Simulation summary

Calculations on a silicon–carbon divacancy in β-SiC (3C polytype, charge -1, spin 1/2, about Cs symmetry, nucleus: Si with 4 C at 1.88 to 1.89 Å, 4.62 Å from the atom with the most spin) with DD-PBE0 on HSE06 geometries (remark: the isotropic part lacks core polarization) yield a ²⁹Si a_iso of -4.91 MHz and an A_dip(²⁹Si) (A∥ = A_iso + 2A_dip) of -0.90 MHz.

With PBEsol on HSE06 geometries, we obtain for Al on Si's site in Si2N2O (Cmc21) (charge +1, spin 1, about C1 symmetry, nucleus: Si with 1 O at 1.60 Å and 3 N at 1.70 to 1.77 Å, 1.77 Å from the atom with the most spin, mean of 2 alike) (remark: the isotropic part lacks core polarization) a ²⁹Si a_iso of 7.83 MHz and an A_dip(²⁹Si) (A∥ = A_iso + 2A_dip) of -0.15 MHz.

With PBEsol on HSE06 geometries, we obtain for a Zn substitutional adjacent to a Sn substitutional in Si-I (charge -1, spin 1/2, about C3v symmetry, nucleus: Si with 4 Si at 2.35 to 2.36 Å, 7.67 Å from the atom with the most spin, mean of 3 alike) (remark: the isotropic part lacks core polarization) a ²⁹Si a_iso of -8.26 MHz and an A_dip(²⁹Si) (A∥ = A_iso + 2A_dip) of -1.78 MHz.

Calculations on a N-site vacancy adjacent to a B-for-Si substitution in beta-Si3N4 (charge -1, spin 1/2, on the N site with 3 Si at a mean 1.73 Å, about Cs symmetry, nucleus: Si with 3 N at 1.81 to 1.83 Å, with the most spin, mean of 2 alike) with DD-PBE0 on HSE06 geometries (remark: this charge is never the stable one; the isotropic part lacks core polarization) yield a ²⁹Si a_iso of -973 MHz and an A_dip(²⁹Si) (A∥ = A_iso + 2A_dip) of -29.1 MHz.

Calculations on an O-site vacancy adjacent to a Sn-for-Si substitution in α-quartz SiO2 (P3221, No. 154) (charge +1, spin 1/2, about C1 symmetry, nucleus: Si with 4 O at 1.58 to 1.81 Å, part of the defect, 4.13 Å from the atom with the most spin) with HSE06 hybrid DFT (remark: this charge is never the stable one; the isotropic part lacks core polarization) yield a ²⁹Si a_iso of 0.47 MHz and an A_dip(²⁹Si) (A∥ = A_iso + 2A_dip) of -0.31 MHz.

With r²SCAN on HSE06 geometries, we obtain for a silicon–germanium divacancy in zinc-blende Si0.5Ge0.5 (an ordered alloy, charge -1, spin 1/2, about C1 symmetry, nucleus: Si with 4 Ge at 2.39 to 2.42 Å, 2.39 Å from the atom with the most spin) (remark: the ground state is unsure; sensitive to the k-mesh; the isotropic part lacks core polarization) a ²⁹Si a_iso of -20.4 MHz and an A_dip(²⁹Si) (A∥ = A_iso + 2A_dip) of -4.57 MHz.

With HSE06 hybrid DFT, we obtain for a Si-for-Hf substitution in o-HfO2 (Pca21, No. 29) (charge +1, spin 1/2, about C1 symmetry, nucleus: Si with 6 O at 1.78 to 1.87 Å, part of the defect, 1.78 Å from the atom with the most spin) (remark: the electron may be partly the host's own; the isotropic part lacks core polarization) a ²⁹Si a_iso of 32.2 MHz and an A_dip(²⁹Si) (A∥ = A_iso + 2A_dip) of -0.59 MHz.